Computed values

silver nickel fluoride Ag2NiF4 in P2_1/c by HSE06 -> calculated direct gap E_g^dir 2.83 eV